At the PBEsol level, polar orthorhombic (Pca2_1) ZrO2, Gd on 6.25% of cation sites, Sc on 6.25% of cation sites, compensating O vacancies on 3.12% of O sites (stress-free, one quasi-random Zr28Gd2Sc2O62 cell) (remark: not checked against measurements; a more distorted form of the stress-free polar phase is lower) shows a bulk modulus (Voigt–Reuss–Hill average) of 201 GPa and a G_H of 86 GPa.
According to r2SCAN+rVV10, O-deficient, Sm-doped monoclinic ZrO2 (P21/c), 18.8% of cation sites holding Sm and 4.69% of O sites empty for charge neutrality (stress-free, one quasi-random Zr26Sm6O61 cell) (remark: not checked against measurements) has a bulk modulus (Voigt–Reuss–Hill average) of 171 GPa and a G_H of 76 GPa.
At the LDA level, HfO2:Te (Pca2₁, Te on 12.5% of cation sites) (stress-free, one quasi-random Hf28Te4O64 cell) (remark: not checked against measurements) shows a bulk modulus (Voigt–Reuss–Hill average) of 222 GPa and a G_H of 110 GPa.
At the r2SCAN+rVV10 level, Te-doped monoclinic Hf0.5Zr0.5O2 (P21/c) with 12.5% of cation sites substituted (stress-free, one quasi-random Hf14Zr14Te4O64 cell) (remark: not checked against measurements) shows a bulk modulus (Voigt–Reuss–Hill average) of 199 GPa and a G_H of 87 GPa.
According to r²SCAN, polar orthorhombic (Pca2_1) ZrO2, Gd on 6.25% of cation sites, Ce on 3.12% of cation sites, compensating O vacancies on 1.56% of O sites (stress-free, one quasi-random Zr29Gd2CeO63 cell) (remark: not checked against measurements) has a bulk modulus (Voigt–Reuss–Hill average) of 198 GPa and a G_H of 94 GPa.
According to r2SCAN+rVV10, monoclinic ZrO2, space group P21/c, with La on 3.12% and Ta on 3.12% of cation sites (stress-free, one quasi-random Zr30LaTaO64 cell) (remark: not checked against measurements) has a bulk modulus (Voigt–Reuss–Hill average) of 159 GPa and a G_H of 91 GPa.
At the PBEsol level, lutetium-doped Hf0.5Zr0.5O2 in the polar Pca2_1 phase, Lu on 18.8% of cation sites with compensating V_O on 4.69% of O sites (stress-free, one quasi-random Hf13Zr13Lu6O61 cell) (remark: not checked against measurements; the polar phase is strongly distorted) shows a bulk modulus (Voigt–Reuss–Hill average) of 205 GPa and a G_H of 85 GPa.
According to r2SCAN+rVV10, monoclinic (P21/c) HfO2 with Mn on 6.25% of the cation sites and compensating vacancies on 3.12% of the O sites (stress-free, one quasi-random Hf30Mn2O62 cell) (remark: not checked against measurements) has a bulk modulus (Voigt–Reuss–Hill average) of 210 GPa and a G_H of 97 GPa.